TiCoIrAl (space group Pmmm, No. 47) / PBEsol / K0: 214 GPa
V2Cu (space group P21/m) / PBEsol / lowest zone-centre optic mode frequency (negative when imaginary): 98.77 cm⁻¹
MgAuPdZn (space group F-43m) / MACE-MPA-0 (machine-learned potential) / Voigt–Reuss–Hill shear modulus: 20.17 GPa / Young's modulus (Voigt–Reuss–Hill average): 56.60 GPa / C11: 101.6 GPa / C12: 95.76 GPa / C44: 54.10 GPa / Voigt-Reuss-Hill Poisson ratio ν_VRH: 0.403
Lu2PbI2 (space group R-3m, No. 166) / r²SCAN+D3(BJ) / cell parameter a: 4.315 Å / c-axis lattice parameter: 31.47 Å / crystal density: 7.962 g/cc / mean nearest-neighbor separation: 3.040 Å / shortest Pb–neighbor distance in the first coordination shell: 2.981 Å / longest center-to-vertex distance in the Pb coordination polyhedron: 2.981 Å